First-principles data

1. As2BaO8Ti [P-3], N_O defect (4-fold site), 1 in 24: rVV10 total spin magnetic moment of the cell 1 Bohr magnetons, maximum atom-resolved spin moment 0.537 Bohr magnetons
2. sodium silver indium chloride (NaAg2InCl6) [R3], Cd_In defect, 25% Cd: DFT (PBEsol) (remark: doubtful) total spin magnetic moment of the cell 0.185 Bohr magnetons, maximum atom-resolved spin moment 0.023 Bohr magnetons
3. GeSe2 [C2/m], P substituting for Se, 1 in 24: TM total spin magnetic moment of the cell 1 Bohr magnetons, maximum atom-resolved spin moment 0.331 Bohr magnetons
4. lithium scandium iodide (LiScI4) [C2/m], Te_I defect (next to 1 Li and 2 Sc), 1 in 24: r2SCAN+D3(BJ)-ATM total spin magnetic moment of the cell 1 Bohr magnetons, maximum atom-resolved spin moment 0.508 Bohr magnetons
5. GeMnO3 [C2/c], Sb_Ge defect, 1 in 8: DFT (r2SCAN) (remark: not the ground state) total spin magnetic moment of the cell 39 Bohr magnetons, maximum atom-resolved spin moment 4.349 Bohr magnetons
6. Mg2CdZn2Te5 [I-4m2], Bi substituting for Mg, 1 in 6: hybrid DFT (HSE06) total spin magnetic moment of the cell 1 Bohr magnetons, maximum atom-resolved spin moment 0.324 Bohr magnetons
7. sodium indium chloride (Na3InCl6) [R-3], Te_Cl defect, 1 in 18: rMS-RPBEl total spin magnetic moment of the cell 1.002 Bohr magnetons, maximum atom-resolved spin moment 0.470 Bohr magnetons
8. BrCsO4 [I4_1/amd], neutral Vac_Br defect, 24-atom cell: TM (remark: doubtful: the run may have ended in a false, metastable or unconverged electronic or spin state) total spin magnetic moment of the cell 2.998 Bohr magnetons, maximum atom-resolved spin moment 0.604 Bohr magnetons